First-principles data

[r²SCAN] Pd2AuAl2 (P4/mbm) (remark: metallic, and in good metals electrons carry most of the heat): B/G = 3.20, longitudinal sound velocity = 4.64 km s⁻¹, speed of sound (transverse waves) = 2.18 km s⁻¹, average speed of sound = 2.45 km s⁻¹, Debye temperature TD = 295 K, κ_min = 0.82 W/(m K)